Simulation summary

Q: What does ωB97M-V on a saddle from the learned potential OrbMol-v2 give for the gas-phase oxygen transfer RhCp + N2O → RhOCp + N2 (remark: not checked against measurements; DFT didn't confirm this saddle)?
A: The E_el(TS) − ΣE_el(isolated reactants) for the singlet path is 8.5 kJ mol⁻¹.

Task: estimate the transition-state theory on r2SCAN+rVV10 result for the reaction Ru(EtCp)2 → C14H17Ru* + H* (by C-H scission; Ru(EtCp)2 = bis(ethylcyclopentadienyl)ruthenium) at a full inhibitor layer of butylphosphonic acid (bound by BuPO3H2 → PC4H10O3* + ½ H2; 5.9 per nm²), less one molecule per cell, on bare Mo(110) surface (1.54 nm² cell, gas at 10 Pa) (remark: not checked against measurements; a structure isn't fully relaxed; from a constrained structure, not a true saddle; the final products' energy is unknown; the reference layer relaxed to a lower form; with estimated vibrations).
Answer: log10 of the net turnover frequency in s⁻¹ at 150 °C, neglecting competing reactions -41.4, log10 of the net turnover frequency in s⁻¹ at 250 °C, neglecting competing reactions -33.8 and log10 of the net turnover frequency in s⁻¹ at 350 °C, neglecting competing reactions -28.6

Task: estimate the optB88-vdW//rev-vdW-DF2 result for the reaction Ni(iPr-amd)* → Ni(CH3CH(CH2)NC(CH3)NCH(CH3)CH3)* + H* on Al/Ni-terminated NiAl(110) (iPr-amd: N,N'-diisopropylacetamidinate) (remark: this method puts whole depositions too far uphill).
Answer: ΔE_rxn (species adsorbed separately) 0.59 eV

Q: What does TASK on r2SCAN geometries give for Hf-doped InGaZnO4 (R3m, 25% of Ga sites substituted, 3.1×10²¹ cm⁻³) (crystal with Ga and Zn in separate layers, periodic array of neutral dopants, at the undoped r2SCAN lattice, no spin-orbit coupling) (remark: not checked against measurements)?
A: The ratio of free-electron concentration to dopant concentration is 1.

Q: What does scalar-relativistic r2SCAN give for an isolated neutral Be–Kr atom pair (lowest electronic state found, relative to the separate atoms) (remark: not checked against measurements)?
A: The E_int at R = 0.1 Å is 10007.9 eV, the E_int at R = 0.125 Å is 6931.1 eV, the E_int at R = 0.15 Å is 5010.4 eV, the E_int at R = 0.2 Å is 2873.9 eV, the E_int at R = 0.25 Å is 1825.3 eV and the E_int at R = 0.3 Å is 1253.6 eV.

Task: estimate the ωB97M-V//ωB97X-D3(BJ) result for gaseous MnH(CO) (name: carbonylhydridomanganese) (remark: not checked against measurements).
Answer: VIE 7.35 eV and adiabatic ionization potential 6.73 eV

Task: estimate the rev-vdW-DF2//r2SCAN+rVV10 result for the reaction Cl(g) → Cl(surface) on Cl-covered Cu(110) at a coverage of 2.8 Cl atoms/nm², starting from the clean surface (0.72 nm² cell) (remark: r2SCAN+rVV10 missed its lab check).
Answer: average ΔE of reaction over the coverage range from zero to the present coverage -3.61 eV

Task: estimate the DFT (PBEsol) result for randomly distributed Ta_Si substitutional defects in tantalum disilicide (P6222, #180) (5.8 per 100 lattice sites, or 9% of the Si sites).
Answer: mass per unit volume 9.92 g cm⁻³ and ΔV/V_0 vs. the defect-free crystal with equal site count (uncertainty ≥ 0.5 percentage points) 2.8 %

Q: What does transition-state theory on ωB97M-V//r2SCAN+rVV10 give for the reaction O-[C6H11]* + Hf(NMe2)4 → O-Hf(NMe2)3* + [C6H11]NMe2 (Hf(NMe2)4 = tetrakis(dimethylamido)hafnium) at a full inhibitor layer of 3-hexyne (bound by hexyne + H* → C6H11*; 2.5 per nm²), less one molecule per cell, on amorphous HfO2 with 6.7 OH per nm² (1.19 nm² cell, gas at 10 Pa) (remark: not checked against measurements; an unconfirmed saddle; one patch of a glass that a learned potential made; with estimated vibrations)?
A: The log10 of the rate constant from the adsorbed state in s⁻¹ at 250 °C is -2.3.

Q: What does DD-PBE0 on HSE06 geometries give for a F–vacancy defect pair (F_O–V_O) in HZO (Pc, #7) (polar orthorhombic phase, Hf and Zr in alternate (001) planes, charge 0, spin 1/2, on the O site with 2 Hf and 1 Zr at a mean 2.11 Å and the O site with 2 Hf and 2 Zr at a mean 2.19 Å, about C1 symmetry, nucleus: Zr with 6 O at 2.05 to 2.27 Å, 3.53 Å from the atom with the most spin) (remark: not checked against measurements)?
A: The ⁹¹Zr quadrupole coupling constant C_Q is -22.0 MHz.

Task: estimate the DFT (r2SCAN) result for interstitial H in amorphous InGaZnO4 (charge +1, as a hydroxyl whose O is bonded to Zn at 1.98 Å, In at 2.20 Å, In at 2.46 Å, with the next O 2.1 Å from H) (remark: a learned potential made the glass; this method's wavenumbers just missed their lab check).
Answer: harmonic O-H stretching frequency 3468 cm^-1, R_O-H 0.980 Å and QTAIM charge of H 0.60 e

Q: What does DFT (r2SCAN) give for a Ge interstitial defect in gallium(III) nitride (in the lowest form on its migration path) (remark: a rival form or path lies close; not checked against measurements)?
A: The P_min (q = +2, E_F at VBM), lowest principal value of the elastic dipole tensor P_ij (P > 0 for expansion) is 18.4 eV, the second-largest principal value of the elastic dipole tensor P_ij at q = +2 with the Fermi level at the valence band edge (positive sign for expansion) is 24.3 eV and the P_1 in the +2 charge state for E_F = E_v (elastic dipole principal values ordered P_1 ≥ P_2 ≥ P_3, positive for dilatation of the crystal) is 34.8 eV.

Task: estimate the RPBE//rev-vdW-DF2 result for the reaction Ru(dmbd)(CO)3* → Ru(dmbd)(CO)2* + CO* on Ru(10-15) (dmbd: 2,3-dimethylbutadiene) (remark: this method puts whole depositions too far uphill; a bond is so stretched that an adsorbate may be little more than its pieces).
Answer: ΔE_rxn (species adsorbed separately) -1.50 eV

Task: estimate the r2SCAN+rVV10//rev-vdW-DF2 result for the dissociation of adsorbed C2H4 into adsorbed CH2CH and H on C-precovered Ir(111) (3.9 C atoms per nm²) (1.03 nm² cell) (remark: the same calculation in rev-vdW-DF2 missed its lab check on clean surfaces' barriers; the search may have missed a lower arrangement of the layer).
Answer: forward barrier E_a,fwd, referenced to the adsorbed reactant 0.38 eV and ΔΔE_TS (covered − clean, each vs. gas phase) 0.43 eV

Task: estimate the scalar-relativistic LDA result for an isolated pair of neutral B and Sc atoms (lowest electronic state found, classical scattering by the repulsive part of the potential, by centre-of-mass energy) (remark: not checked against measurements).
Answer: momentum-transfer cross section at 100 eV 1.85 Å², momentum-transfer cross section at 300 eV 1.01 Å², momentum-transfer cross section at 1000 eV 0.412 Å² and momentum-transfer cross section at 3000 eV 0.159 Å²

Task: estimate the r2SCAN+rVV10 result for polar o-Hf0.5Zr0.5O2 with 6.25% of the cations replaced by Y and 1.56% of the O sites left vacant as compensation (stress-free, one quasi-random Hf15Zr15Y2O63 cell).
Answer: CN_eff(Y) 6.4, mean bond length around Y 2.257 Å, CN_eff(Hf) 6.7, mean bond length around Hf 2.131 Å, CN_eff(Zr) 6.6 and mean bond length around Zr 2.142 Å

Task: estimate the HSE06 on r2SCAN geometries result for an O atom (neighbours In at 2.15 Å (which has 5 O), In at 2.19 Å (5 O), In at 2.23 Å (5 O), In at 2.62 Å (5 O); 1.94 Å from the defect) at an O vacancy (charge 0; the missing O was bonded to 4 In; nearest metals In at 2.0 Å, In at 2.1 Å, In at 2.3 Å, In at 2.4 Å and In at 3.5 Å) in amorphous indium zinc oxide with an atomic In:Zn ratio of 5:1 (remark: such values missed their lab check; a learned potential made the glass; it may ionize in a larger cell).
Answer: ¹⁷O C_Q -4.40 MHz and EFG asymmetry parameter η 0.80

Q: What does r2SCAN+rVV10 give for originally adsorbate-free β-Si3N4(10-10) following uptake of 9.1 Cl atoms nm⁻² (1.32 nm² cell) (remark: a rebuilt layer, which a real surface needn't reach)?
A: The mean atoms-in-molecules (AIM) charge by Bader partitioning for added Cl with N coordination number 1 is 0.06 e and the d(Cl-N), mean for added Cl bonded to 1 N is 1.723 Å.

Q: What does rev-vdW-DF2 give for Si-terminated Mo3Si(110) with an adlayer of SiH (1.35 nm² cell) (remark: not checked against measurements; at best metastable in rev-vdW-DF2)?
A: The ΔE_f per adsorbate at 14.8 nm^-2 vs. SiH4(g) and H2(g), mean is -0.14 eV.

Task: estimate the ωB97X-D3(BJ) result for gaseous SiFCl2I⁻ (doublet, anion of: dichlorofluoroiodosilane).
Answer: Hirshfeld spin population on the F atom 0.02, least positive Hirshfeld spin population of any chlorine atom 0.06, maximum Hirshfeld atomic spin population for Cl 0.16 and Hirshfeld spin population on the I atom 0.32

Q: What does transition-state theory on rev-vdW-DF2//r2SCAN+rVV10 give for the reaction AsH3(g) → AsH2* + H* (dissociative adsorption; AsH2 goes to the Si atom and H to the Ge atom) at neighbouring atoms of two dimers in one row (bare Si and bare Ge) on clean silicon (001) surface with a 2×1 reconstruction (2.36 nm² cell) (remark: r2SCAN+rVV10 missed its lab check on barriers; a state with two lone dangling bonds may have a lower, spin-polarized form)?
A: The log10 k (s⁻¹) for barrier crossing from the adsorbed state, 1000 °C is 11.2.

Task: estimate the DFT (LDA) result for a 5-layer stack of WSe2 in AbA BcB CaC AbA CaC stacking (sites lettered from the bottom, anions in capitals) (remark: not checked against measurements).
Answer: lattice constant (fixed at the monolayer value) 3.252 Å, potential step (top vacuum minus bottom vacuum) -131.5 mV and vertical 2D polarization (up is positive) -1.164 pC/m

Task: estimate the r2SCAN+rVV10 result for dried amorphous SiO2 with strained, exposed Si sites, 1.4 free OH/nm² and adsorbed HBr (coverage 0.69 per nm², intact) (remark: one small patch, and a learned potential made the glass; the surface is metastable, as it has a lower form).
Answer: sum of the net atomic Bader charges over the adsorbate -0.02 e and adsorption-induced vacuum level shift 0.44 eV

Task: estimate the r2SCAN on r2SCAN+rVV10 geometries result for a Si atom (in C6H15NSi; bonded to H and N, and to N and 3 Ta of the surface) of reacted SiH3(NiPr2) (split into C6H16NSi (on N and Ta) and H (on Ta)) on TaN(100) (cubic, clean, distorted) (coverage 0.65 per nm²) (remark: the thin slab distorts; the surface is metastable, as it has a lower form; other products may be lower).
Answer: ground-state Bader charge of Si 2.18 e, Bader charge on Si in the core-hole state, including the charge of the hole 1.52 e and extra electrons in the adsorbate's Bader volumes with the core hole relative to the ground state (overestimate of charge transfer) 1.21